## rhombohedral barium titanate, Pt$_{Ba}$ center
DD-RSH-CAM results
PL FWHM (300 K, electron capture, initial charge +1): 0.73 eV

## ScAl7N8 in Cm, Re on Al's site, an ordered alloy, on the 2a site with 4 N neighbours at a mean 1.91 Å
DFT-HSE06 results
PL FWHM (300 K, electron capture, initial charge +2): 0.58 eV